compound, symmetry, system, theory, remark, result
Br3Sc, -, "oxygen substituting for bromine in a sheet, 1 out of 24", r2SCAN, -, substitution energy 0.70 eV
C3Hf2Nb, "I4/mmm, #139", -, LDA, -, "near-Fermi-level density of states (DOS, window half-width ≈ 0.4 eV) 0.247 states/eV per atom"
Au2Co3Cu2N2Ni, "Fmmm, #69", -, LDA, -, calculated band-gap energy 0.00 eV
Ir2Mo, -, "(001) slab, film thickness ca. 11 Å, {0001} surface in the underlying hexagonal setting, Co substitution at the outermost Ir positions", PBEsol, -, "near-Fermi-level density of states (DOS, window half-width ≈ 0.2 eV) 1.001 states/eV per atom; degree of spin polarisation around E_F -12.52 %; maximum local spin moment 1.255 Bohr magnetons"
In2PAs, Cc, "neutral As-on-P antisite (site 2 of 2), 32-atom cell", sX-LDA, -, calculated widest band gap in the vicinity of the Fermi level 0.427 eV; calculated energy of the lowest unoccupied state relative to the highest occupied state 0.427 eV
In2Ta3Ti3, "I4mm, #107", -, HSE06, -, "near-Fermi-level density of states (DOS, window half-width ≈ 0.4 eV) 0.648 states/eV per atom; Ti3In–Ta3In mixing energy (P4/mmm endmembers as reference) 93.48 meV atom⁻¹"
TaW4, I4/m, -, HSE06, doubtful: it includes the strain energy of another functional's geometry, ΔH_f -0.08 eV atom⁻¹
NiO, I4/mmm, -, LAK, -, net magnetic moment μ 1.00 μB per atom
BaBiHMg, "P3m1, #156", "(11-20) surface, d_slab = 12.0 Å", MS-PBEl, -, valence band maximum below the vacuum level 4.07 eV
AgCs2CuO4, "Amm2, #38", "(010) surface, d_slab = 13.0 Å", r2SCAN+rVV10, -, EA 2.76 eV
Ir2Sn3Ti3, "P-62m, #189", -, HSE06, -, "near-Fermi-level density of states (DOS, window half-width ≈ 0.4 eV) 0.562 states/eV per atom"
Tb2Pd2In, P4/mbm, -, r2SCAN, -, mean atomic volume 22.1 Å³/atom
GeO8Zr3, "I-42m, #121", "tin substituting for zirconium (8-fold site), 1 out of 12", PET-OMat-S (machine-learned potential), -, substitution energy 6.24 eV
full-Heusler AlMn2Ti, -, "(110) surface, d_slab = 4.2 Å", LDA, doubtful, electron work function 4.19 eV
Mg6S5Te, "C222, #21", -, HSE06, -, calculated band-gap energy 3.48 eV
V8W, I4/mmm, "(101) surface, 8.5 Å film", HSEsol, -, calculated band-gap energy 0.00 eV
YbMn2Ge2, I4/mmm, "(100) surface, 7.8 Å film", r2SCAN, 4f moments left out, "near-Fermi-level density of states (DOS, window half-width ≈ 0.2 eV) 0.692 states/eV per atom; degree of spin polarisation around E_F -17.73 %; maximum local spin moment 3.492 Bohr magnetons"
CaPd4Sn2, "I4/mcm, #140", -, PET-OMat-S (machine-learned potential), -, compression modulus 99 GPa
B2Co3Mn, "Fmm2, #42", "(110) surface, d_slab = 7.2 Å", PBEsol, -, calculated band-gap energy 0.00 eV
Pd2TaZn, "P4/mmm, #123", "(110) surface, d_slab = 6.0 Å", mBEEF, doubtful: it includes the strain energy of another functional's geometry, E_surf 1.86 J/m2
Bi2Hf3Pd3Sb, "P-6, #174", -, r2SCAN, -, ΔH_f -0.34 eV atom⁻¹
RbCdInI4Br2, C2, -, r2SCAN, -, compression modulus 13 GPa
Cd2OSe, "Cmc21, #36", "(110) surface, d_slab = 7.2 Å", r2SCAN, "doubtful: the cells may differ in a second way, such as a distortion that only some of them made, so their differences needn't come from the stated change", calculated minimum direct energy gap 1.573 eV
F2Hg3S2, "I213, #199", "oxygen substituting for fluorine, 25% O-doped", r2SCAN-L, -, net spin magnetisation per cell 1 Bohr magnetons; maximum local spin moment 0.537 Bohr magnetons
MgN2Zn2, "P-3m1, #164", "(10-11) surface, d_slab = 7.7 Å", r2SCAN+D3(BJ), -, calculated minimum direct energy gap 0.778 eV
NbWO4, I41md, -, r2SCAN, -, "near-Fermi-level density of states (DOS, window half-width ≈ 0.4 eV) 0.318 states/eV per atom"
alpha-O8V2Zn3, -, "cobalt substituting for vanadium, 1 out of 4", PBEsol+DMFT, -, maximum PM-phase persistent d-shell moment 0.188 Bohr magnetons; maximum instantaneous local moment of a d shell 1.475 Bohr magnetons
Y2V2O7, C2/m, "(110) surface, 5.3 Å film", PBEsol, -, calculated band-gap energy 0.00 eV
GaMgPt2, "P63/mmc, #194", "neutral platinum interstitial, 32 atoms/cell", PBEsol, -, "near-Fermi-level density of states (DOS, window half-width ≈ 0.4 eV) 0.370 states/eV per atom"
Cu2LaSb2, "Cmme, #67", "lead substituting for antimony (4-fold site), 1 out of 12", r2SCAN, -, substitution energy 0.29 eV
SrAg2S2, P-3m1, "(0001) surface, 20.7 Å film", HISS+SOC, -, EA 3.14 eV
N2SiTi4, "Cmcm, #63", "neutral nitrogen interstitial, 42 atoms/cell", vdW-DF-cx, -, "near-Fermi-level density of states (DOS, window half-width ≈ 0.4 eV) 0.495 states/eV per atom"